Computed values

| Crystal | Space group | Theory | Result |
|---|---|---|---|
| Sr2Zn2Al | Immm | r2SCAN, with independent particles | optical constant k of the film at 193 nm 1.48; film refractive index at 193 nm 0.76 |
| platinum ditelluride (PtTe2) | P-3m1, #164 | r2SCAN+D4, with independent particles | optical constant k of the film at 193 nm 1.89; film refractive index at 193 nm 1.56 |
| Rh2InAs | P21/c | r2SCAN+rVV10, with independent particles | optical constant k of the film at 193 nm 2.20; film refractive index at 193 nm 1.69 |
| MnRhGe4 | I4/mcm, #140 | r2SCAN, with independent particles | optical constant k of the film at 193 nm 2.67; film refractive index at 193 nm 1.30; layer thickness d (OD = 3, λ = 193 nm) 41 nm |
| barium orthothiophosphate (Ba3P2S8) | P-3m1, #164 | r2SCAN with the gap of HSE06, with independent particles | optical constant k of the film at 193 nm 1.15; film refractive index at 193 nm 2.76 |
| Ta4Co2C | Fd-3m, #227 | r2SCAN, with independent particles | optical constant k of the film at 193 nm 2.20; film refractive index at 193 nm 1.69; layer thickness d (OD = 3, λ = 193 nm) 49 nm |
| TiW3P4 | Pm, #6 | r2SCAN, with independent particles | optical constant k of the film at 193 nm 2.38; film refractive index at 193 nm 2.46; layer thickness d (OD = 3, λ = 193 nm) 43 nm |
| polonium dioxide (PoO2) | Fm-3m, #225 | r2SCAN with the gap of HSE06, with independent particles | optical constant k of the film at 193 nm 1.76; film refractive index at 193 nm 2.87 |
| Hf2ZrO | Cc, #9 | r2SCAN+rVV10, with independent particles | optical constant k of the film at 193 nm 1.82; film refractive index at 193 nm 1.64; layer thickness d (OD = 3, λ = 193 nm) 59 nm |
| Sr2CoScAsO3 | P4/nmm, #129 | r2SCAN, with independent particles | optical constant k of the film at 193 nm 1.18; film refractive index at 193 nm 2.29; layer thickness d (OD = 3, λ = 193 nm) 88 nm |
| Ca3NiGe3 | C2/m, #12 | r2SCAN, with independent particles | optical constant k of the film at 193 nm 1.76; film refractive index at 193 nm 1.38; layer thickness d (OD = 3, λ = 193 nm) 62 nm |
| CdSiN2 | I-42d, #122 | r2SCAN with the gap of HSE06, with independent particles | optical constant k of the film at 193 nm 1.07; film refractive index at 193 nm 2.67 |
| Ti5H | Cmmm, #65 | r2SCAN, with independent particles | optical constant k of the film at 193 nm 1.47; film refractive index at 193 nm 1.13 |
| La3Mg7In4 | Immm, #71 | r2SCAN+rVV10, with independent particles | optical constant k of the film at 193 nm 1.83; film refractive index at 193 nm 0.52; layer thickness d (OD = 3, λ = 193 nm) 64 nm |
| Ag8Zn2Ga | C2/m, #12 | r2SCAN, with independent particles | optical constant k of the film at 193 nm 1.29; film refractive index at 193 nm 1.07; layer thickness d (OD = 3, λ = 193 nm) 87 nm |
| K2Er2B2TeO10 | P21/c, #14 | r2SCAN with the gap of HSE06, with independent particles | optical constant k of the film at 193 nm 0.29; film refractive index at 193 nm 1.96 |
| Ni7InAs2 | I4/mmm, #139 | r2SCAN+rVV10, with independent particles | optical constant k of the film at 193 nm 1.76; film refractive index at 193 nm 1.78; layer thickness d (OD = 3, λ = 193 nm) 61 nm |
| MgBi2 | C2/m, #12 | r2SCAN+rVV10, with independent particles | optical constant k of the film at 193 nm 2.09; film refractive index at 193 nm 0.66; layer thickness d (OD = 3, λ = 193 nm) 55 nm |
| La4310 (La4Ni3O10) | I4/mmm, #139 | r2SCAN, with independent particles | optical constant k of the film at 193 nm 1.12; film refractive index at 193 nm 2.36; layer thickness d (OD = 3, λ = 193 nm) 93 nm |
| Ba3Pt2Zn3 | Cmcm, #63 | r2SCAN, with independent particles | optical constant k of the film at 193 nm 1.25; film refractive index at 193 nm 1.13 |
| zinc aluminum telluride (ZnAl2Te4) | I-4, #82 | r2SCAN with the gap of HSE06, with independent particles | optical constant k of the film at 193 nm 2.39; film refractive index at 193 nm 1.74 |
| Y6As5 | C2/m, #12 | r2SCAN, with independent particles | optical constant k of the film at 193 nm 1.98; film refractive index at 193 nm 1.73; layer thickness d (OD = 3, λ = 193 nm) 54 nm |
| Co3S8 | R-3, #148 | r2SCAN, with independent particles | optical constant k of the film at 193 nm 1.24; film refractive index at 193 nm 1.78 |
| Ca3PdAu | P21/c, #14 | r2SCAN, with independent particles | optical constant k of the film at 193 nm 1.43; film refractive index at 193 nm 1.14 |
| Lu2(CN2)3 | R32 | r2SCAN with the gap of HSE06, with independent particles | optical constant k of the film at 193 nm 0.82; film refractive index at 193 nm 2.21 |
| Li2Ag5Ga | Pbam, #55 | r2SCAN, with independent particles | optical constant k of the film at 193 nm 1.28; film refractive index at 193 nm 0.95 |
| BiThTe | P4/nmm, #129 | r2SCAN+rVV10, with independent particles | optical constant k of the film at 193 nm 2.49; film refractive index at 193 nm 1.40 |
| BaLaO | P4/nmm | r2SCAN, with independent particles | optical constant k of the film at 193 nm 0.93; film refractive index at 193 nm 1.32 |
| Ruddlesden-Popper Ba2RuO4 | - | r2SCAN, with independent particles | optical constant k of the film at 193 nm 1.28; film refractive index at 193 nm 2.11 |
| zinc tin antimonide (ZnSnSb2) | I-42d, #122 | r2SCAN+rVV10 with the gap of HSE06, with independent particles | optical constant k of the film at 193 nm 2.37; film refractive index at 193 nm 0.99; layer thickness d (OD = 3, λ = 193 nm) 47 nm |
| rocksalt mercury selenide | - | r2SCAN, with independent particles | optical constant k of the film at 193 nm 1.34; film refractive index at 193 nm 1.21 |
| Sr2LaCu4O8 | Cmmm | r2SCAN, with independent particles | optical constant k of the film at 193 nm 0.71; film refractive index at 193 nm 1.83; layer thickness d (OD = 3, λ = 193 nm) 148 nm |